When an In vacancy close to the interface between Al₂O₃ and the cation-terminated (001) surface of In₀.₅Ga₀.₅As (6.4 Å into the In0.5Ga0.5As from interface 2, the lower cation-terminated (001) face of In0.5Ga0.5As against Al2O3, at a site bonded to 4 As) is calculated with hybrid DFT (HSE06) (remark: one site in one model; the defect moves or rebonds away from this site; this method missed its lab check; includes rebonding), the total mass-weighted displacement, +3/+1 is 35.5 amu^½ Å.
We ran r2SCAN on HSE06 geometries on a pair made of F at the O position and Y at the Zr position in HfZrO₄ [Pc, monoclinic] (polar orthorhombic phase, Hf and Zr in alternate (001) planes, charge +1, spin 1/2, on the O site with 1 Hf and 2 Zr at a mean 2.11 Å, about C1 symmetry, nucleus: O with 2 Hf at 2.12 to 2.17 Å, 1 Y at 2.37 Å and 1 O at 2.39 Å, with the most spin) (remark: a lower, rearranged state exists) and found that its nuclear quadrupole coupling constant of ¹⁷O is -9.47 MHz and its net spin within the atom's Voronoi cell is 0.581 electrons.
We ran r2SCAN+rVV10//rev-vdW-DF2 on the reaction CHNH* → CNH* + H* on Al/Cu-terminated η2-CuAl(001) (axes b < c < a) (remark: not checked against measurements) and found that its ΔE_rxn (species adsorbed separately) is 1.27 eV.
We ran harmonic transition-state theory on r2SCAN+rVV10//rev-vdW-DF2 on Br loss from MoBr₄* to give MoBr₃* and Br* on the Si-terminated (112) facet of tetragonal-phase MoSi₂ already carrying 8.1 Cl adatoms per nm² (A = 1.24 nm²) (remark: the same calculation in rev-vdW-DF2 missed its lab check on clean surfaces' barriers; the surface itself rearranges; the layer has a lower arrangement that the search missed; the saddle has no imaginary mode on a rigid slab; the layer rearranges into a higher form than its reference, and a lower one may exist; may include a further rebuilding of the surface; may be too fast, as any rise to the separated fragments isn't counted) and found that its base-10 logarithm of the forward reaction rate constant in s⁻¹ at 200 °C is -6.3, its base-10 logarithm of the forward reaction rate constant in s⁻¹ at 300 °C is -3.5 and its base-10 logarithm of the forward reaction rate constant in s⁻¹ at 400 °C is -1.4.
We ran r2SCAN+rVV10 on the band of the skeletal bend at CH bonded to two C and Ru (mixed with the skeletal bend at CH bonded to two C and two Ru; antisymmetric Ru-C stretch of CH bonded to two C and Ru; the 4th highest in wavenumber of 4 such; one mode per cell) at the reacting site after the step RuCp2 → C10H9Ru* + H* (RuCp2 dissociates at a C-H bond of a ring) on Ru(0001) (clean) (simulation cell of 1.0 nm²) (remark: not checked against measurements; the product may have lower forms) and found that its IR intensity per cell with the field normal to the surface is 0.0 km/mol.
We ran r2SCAN+rVV10 on a surface N atom (bonded to 3 Ga, and to Si of the adsorbate; 0.1 Å above the adsorbate-free surface's top heavy atom) beside reacted SiH(NMe2)3 (split into C4H13N2Si (on Ga and N) and C2H6N (on Ga)) on bare GaN(10-10) (coverage 1.01 per nm²) (remark: other products may be lower) and found that its minimum N–Ga bond length is 1.97 Å, its largest bond length d(N–Ga) is 2.02 Å and its substrate–adsorbate bond distance d(N–Si) is 1.75 Å.
When a pair made of N at the O position and Si at the Y position in C-type Y₂O₃ (charge +2, C1 symmetry, local vibrational mode: the 3rd highest of 5, mainly a stretch of O-Si) is calculated with PBEsol at r2SCAN's lattice (remark: its lab check passed, but had no case like this), the ω_harm is 761 cm^-1.
When the reaction Ni(cyclo[CCHCHCHCH])* → Ni* + cyclo[CCHCHCHCH]* on Ni/Si-terminated NiSi(010) (axes b < a < c) is calculated with RPBE//rev-vdW-DF2 (remark: this method puts whole depositions too far uphill), the ΔE_rxn (species adsorbed separately) is -0.02 eV.
When an O atom (bonded to 1 In, 1 Ga and 1 Zn at 1.84 to 2.04 Å) in amorphous In-Ga-Zn-O (In:Ga:Zn = 1:2:1) (quenched, defect-free, sample ID 8) is calculated with DFT (r2SCAN) (remark: such values missed their lab check; a learned potential made the glass), the ¹⁷O C_Q is 5.60 MHz and the asymmetry ηQ of the quadrupole coupling tensor is 0.42.
When a pair made of Sc at the Al position and Ti at the Al position in wurtzite AlN (charge 0, spin 1/2, about Cs symmetry, nucleus: N with 2 Al at 1.85 Å, 1 Sc at 2.03 Å and 1 Ti at 2.03 Å, 2.03 Å from the atom with the most spin) is calculated with DD-PBE0 on HSE06 geometries, the a_iso(¹⁴N) is -3.13 MHz, the nitrogen-14 anisotropic hyperfine parameter (A∥ − a)/2 is 1.50 MHz, the ¹⁴N NQCC is -1.08 MHz and the net spin within the atom's Voronoi cell is 0.032 electrons.
When the gas-phase protolysis MoCp2Cl2 + HCl → MoCpCl3 + CpH is calculated with transition-state theory with Eckart tunneling on r2SCAN-D4//ωB97X-D3(BJ) (remark: the same calculation in ωB97M-V missed its lab check on rates; part of the path wasn't followed, so the barrier may be higher; needs a change of spin, so may be far slower; another path, which needs no crossing of spins, may set the rate), the log10 of the high-pressure rate constant k∞ (cm³ molecule⁻¹ s⁻¹) on the triplet potential energy surface at T = 100 °C is -25.7, the log10 of the high-pressure rate constant k∞ (cm³ molecule⁻¹ s⁻¹) on the triplet potential energy surface at T = 200 °C is -23.0, the log10 of the high-pressure rate constant k∞ (cm³ molecule⁻¹ s⁻¹) on the triplet potential energy surface at T = 300 °C is -21.2 and the log10 of the high-pressure rate constant k∞ (cm³ molecule⁻¹ s⁻¹) on the triplet potential energy surface at T = 400 °C is -19.9.
We ran rev-vdW-DF2 on interstitial F beneath the mixed Ru/Si-terminated (110) surface of CsCl-type RuSi (1.4 F nm⁻², minimum-energy site for 2.15 Å ≤ depth ≤ 4.3 Å) and found that its ν_min(F) (lowest of 3 modes, fixed host) is 273 cm^-1, its second lowest of the three F normal-mode frequencies in a rigid host is 292 cm^-1 and its F vibrational frequency (highest of three modes, frozen lattice) is 628 cm^-1.
When Ti(CH₃)₃Cl + Al(CH₃)₃ → Ti(CH₃)₄ + Al(CH₃)₂Cl (gas-phase ligand exchange) is calculated with PW6B95-D3(BJ) on a saddle from the learned potential OrbMol-v2 (remark: not checked against measurements; DFT didn't confirm this saddle), the singlet TS electronic energy with respect to the isolated reactants is -51.1 kJ/mol.
When Li on Ga's site in β-Ga2O3 [C2/m] (charge +1, spin 3/2, on the Ga site with 4 O at a mean 1.84 Å, about Cs symmetry, nucleus: Ga with 4 O at 1.82 to 1.89 Å, 3.54 Å from the atom with the most spin, mean of 2 alike) is calculated with DD-PBE0 on HSE06 geometries (remark: the ground state is unsure), the net spin within the atom's Voronoi cell is -0.006 electrons.
When a surface Ir atom (bonded to 9 Ir, and to C and Co of the adsorbate; 0.1 Å above the adsorbate-free surface's top heavy atom) beside intact adsorbed CoCp2 on bare Ir(111) (coverage 0.98 per nm²) is calculated with r2SCAN ΔSCF on r2SCAN+rVV10 geometries (remark: its lab check passed, but had no case like this; partly dissociated, with a bond stretched by over 18%; may be in another magnetic state), the Ir 4f7/2 core-level binding energy relative to EF (calibrated against one experimental peak) is 60.45 eV, the binding energy offset of the iridium 4f7/2 photoemission peak from the substrate's own peak is -0.36 eV, the Ir 4f7/2 core-level shift excluding final-state screening, relative to the same line of the substrate is -0.42 eV and the Ir 4f7/2 core-level shift from the substrate line (final-state part only) is 0.06 eV.
When a Si atom (bonded to 4 Si at 2.31 to 2.36 Å; 2.4 Å from the defect's centre; 4.8 Å into the Si from the interface) at a Si vacancy (charge +1; spin moment 1 μB; 3.4 Å into the Si from the interface) in a stack of SiO₂ film on the Si(001) substrate in model 3 is calculated with PBEsol ΔSCF on HSE06 geometries (remark: atoms' shifts narrowly missed their lab check; one small model of the interface; the mean of any spin-split line; atoms move off their sites; the defect has rebonded away from its first site; the frozen core made Si's shifts 12% too large in test molecules), the Si 2p chemical shift relative to the same atom in the absence of the defect is 0.17 eV.
When CCCC(CF₃)O* → CCCC(CF₂)O* + F* on Al/Cu-terminated θ-CuAl₂(101) is calculated with RPBE//rev-vdW-DF2 (remark: the surface itself rearranges), the Ea from the adsorbed reactant is 0.60 eV.
We ran TASK on V_O near the interface of orthorhombic HfO₂ with its (100) face on amorphous SiO₂ (1.8 Å inside o-HfO₂ from interface #2, site with 3 Hf neighbours) (remark: one site in one model; a metastable level in HSE06; not converged with the cell's size; the same calculation in HSE06 missed its lab check) and found that its (0/-1) charge transition level above the VBM of orthorhombic HfO₂ is 4.83 eV and its (-1/-2) charge transition level above the VBM of orthorhombic HfO₂ is 4.47 eV.
When the band of the antisymmetric B-H stretch of BH2 bonded to two Si (one mode per cell) at the reacting site after the step BH3(g) → BH2* + H* (at neighbouring atoms of two dimers in one row (bare Si and bare Si)) on otherwise H-covered Si(001)-2×1 (2.4 nm² cell) is calculated with DFT-PBEsol (remark: not checked against measurements; the product may have lower forms; rough, from few k-points), the per-cell infrared absorption intensity summed over x and y in the surface plane is 58 km/mol.
When H-precovered Rh(211) (11.2 H per nm²) with adsorbed Rh(CH₂CHCH₂)₃ (A = 1.78 nm²) is calculated with rev-vdW-DF2 (remark: this method missed its lab check on clean surfaces; an adsorbed state may be short-lived; it may split as it lands), the ΔΔE_ads vs. clean surface (positive = weaker binding) is 1.77 eV.
We ran HSE06 (partly with r2SCAN force constants) + T-matrix and Boltzmann transport on Cr at the In position in bixbyite In₂O₃ (indium site of point symmetry C2, charge-neutral, total spin moment 3 μB per defect) (remark: the same calculation in r2SCAN missed its lab check; leaves out scattering by the defect's spin or reorientation) and found that its defect density threshold for 10% suppression of κph at T = 300 K is 3.1e+20 cm⁻³.
When the reaction O-H* + BEt3 → O-BEt2* + C2H6 (first ligand exchange) on hydroxylated α-Al2O3(0001), with 15.3 bridging OH per nm² (1.37 nm² cell) is calculated with rev-vdW-DF2//r2SCAN+rVV10 (remark: not checked against measurements), the ΔE_ads of the pre-reaction complex (negative when bound) is -0.70 eV and the ΔE from infinitely separated reactants to infinitely separated products for the best of the sites tested is -1.26 eV.
We ran r2SCAN+rVV10 on the etch step (*O)SiF3 + H2O(g) → *OH + SiF3(OH)(g) (H2O breaking the last Si-O back bond; once the site has reacted with 2 HF) on α-cristobalite SiO2(101) with 4.9 NH2 per nm² (1.63 nm² cell) (remark: the surface is metastable, as it has a lower form) and found that its position of the slab's highest filled level prior to reaction, with the vacuum level set to zero is -6.18 eV, its E_LUMO (slab, before reaction, vs. vacuum) is -0.70 eV and its outward dipole moment of the cell at the TS relative to the unreacted surface is -0.22 e Å.
When tetragonal (P42/nmc) Hf0.5Zr0.5O2 with Gd on 12.5% of the cation sites and F on 6.25% of the anion sites (stress-free, one quasi-random Hf14Zr14Gd4O60F4 cell) is calculated with r2SCAN+rVV10, the effective coordination of Gd atoms is 7.6, the mean bond length of gadolinium atoms is 2.340 Å, the effective coordination of Hf atoms is 6.6, the mean bond length of hafnium atoms is 2.135 Å, the effective coordination of Zr atoms is 6.9 and the mean bond length of zirconium atoms is 2.160 Å.